First-principles data

| Compound | Symmetry | Method | Long-wavelength refractive index | Electronic contribution to the dielectric constant | Refractive index at 589 nm | Long-wavelength Δn | 589 nm birefringence | Abbe's number |
|---|---|---|---|---|---|---|---|---|
| Ra2OAtF | #12 | r²SCAN shifted to the HSE06 gap + spin-orbit coupling | 1.92 | 3.69 | 1.98 | 0.038 | 0.046 | 20 |